DFT results

| formula | space group | system | theory | remark | result | experiment |
|---|---|---|---|---|---|---|
| W2S3Se | P3m1, no. 156 | Bi on the W site (Bi_W) (next to 6 S), site fraction 1/8 | r2SCAN+rVV10 | - | calculated largest gap near EF 0.335 eV; calculated energy gap between occupied and unoccupied states 0.000 eV | - |
| Pt2Sn3 | P63/mmc | (0001) surface, 13.0 Å film | PW91 | doubtful: it includes the strain energy of another functional's geometry | surface formation energy 0.62 J m⁻² | - |
| ZrGeO4 | I41/a | (001) surface, 7.9 Å film | PBE+rVV10L | doubtful: it includes the strain energy of another functional's geometry | surface formation energy 1.07 J m⁻² | - |
| Zr2CN | P4/mmm, no. 123 | neutral C-on-N antisite defect (C_N), 32-atom simulation cell, with respect to the elemental phases | DFT-PBEsol | - | formation energy E_f 1.98 eV | - |
| wurtzite GaAs | P6_3mc, no. 186 | - | HSE06@PBE | - | calculated minimum direct band gap 1.300 eV | GaAs (sphalerite, F-43m): band gap 1.42 eV (298 K) |
| TaNbCo6 | P-6m2, no. 187 | neutral vacant Co site (Va_Co) (site 1 of 2), supercell size: 24 atoms | DFT-PBEsol | - | electronic DOS in a window of about ±0.4 eV centered on the Fermi energy 1.136 states/eV per atom | - |
| MoPAs(010) | Cmc2_1, no. 36 | film thickness 5.8 Å | DFT-r2SCAN | - | electron work function 4.92 eV | - |
| CsLi2Cl3 | Cmcm, no. 63 | - | DFT-PBEsol | - | calculated largest gap near EF 5.410 eV; calculated energy gap between occupied and unoccupied states 5.410 eV | - |
| zinc-blende InSb(110) | F-43m, no. 216 | film thickness 7.0 Å | DFT (LDA) | - | valence band maximum below the vacuum level 4.71 eV | ionisation energy 4.77 eV (single crystal, (110) face, 300 K, p-type, 5e14 cm-3, photoelectric emission) |
| SnSiO4 | Cmmm | (010) surface, 16.1 Å film | revTPSS | - | calculated minimum direct band gap 1.734 eV | - |
| MgAgSb | I-4m2, no. 119 | neutral H interstitial (H_i), biaxially strained by +1.2% in the (001) plane, cell of 24 atoms | DFT-PBEsol | - | largest displacement magnitude among host-lattice atoms 0.200 angstrom | - |
| Ta2W2Ge3Si5 | Pm, no. 6 | - | AM05 | - | electronic DOS in a window of about ±0.4 eV centered on the Fermi energy 0.256 states/eV per atom | - |
| LiMgFe4O8 | F-43m, no. 216 | - | DFT-PBEsol | not the ground state; doubtful: the run may have ended in a false, metastable or unconverged electronic or spin state | formation energy -1.53 eV/atom | - |
| beta-SrSi2(110) | I4_1/amd, no. 141 | film thickness 7.9 Å | PBE+D4 | doubtful: it includes the strain energy of another functional's geometry | surface formation energy 0.85 J m⁻² | - |
| delta′-Ti2N | I4_1/amd, no. 141 | - | DFT-PBE | - | unit-cell edge length a 4.149 angstrom; c 8.870 angstrom | a = 4.14, c = 8.805 Å (α, tetragonal) |
| CsO3Cl | P2_1/m, no. 11 | Se on the Cl site (Se_Cl), Se doping level: 12.5% | AM05 | - | net spin magnetic moment per cell 1 Bohr magnetons; largest local spin magnetic moment μ_spin 0.248 Bohr magnetons | - |
| Hf2TiC3 | Immm | (001) surface, 14.3 Å film | DFT-PBEsol | - | surface formation energy 3.84 J m⁻² | - |
| In3Te4 | Fd-3m, no. 227 | neutral C interstitial (C_i), 28-site supercell, μ_In at the In-rich limit | PET-OMat-S (machine-learned potential) | doubtful: the cells may differ in a second way, such as a distortion that only some of them made, so their differences needn't come from the stated change | formation energy E_f 3.07 eV | - |
| SnSiGe2O8 | P2 | - | DFT-PBEsol | - | average distance from Ge to its 6 nearest neighbors 1.915 angstrom; average distance from Si to its 6 nearest neighbors 1.808 angstrom | - |
| Zr6CN5(100) | C2/m, no. 12 | film thickness 4.8 Å | PW91 | - | electronic DOS in a window of about ±0.2 eV centered on the Fermi energy 0.452 states/eV per atom | - |
| zinc-blende SnC(110) | F-43m, no. 216 | H-passivated thin film, t = 9.0 Å | DFT-r2SCAN | - | valence band maximum below the vacuum level 4.65 eV | - |
| BiSbSeTe2 | R3m | - | PET-MAD-S 1.6+D3(BJ) (machine-learned potential) | - | second-order elastic constant C44 20.79 GPa; Hill-averaged Poisson ratio 0.253 | - |
| Li4AlTaO6 | Amm2 | (010) surface, 15.5 Å film | DFT-PBEsol | - | valence band maximum below the vacuum level 5.10 eV | - |
| YCl | R-3m, no. 166 | free-standing 2D crystal, N = 2 layers | rev-vdW-DF2 | - | electron work function 4.97 eV | - |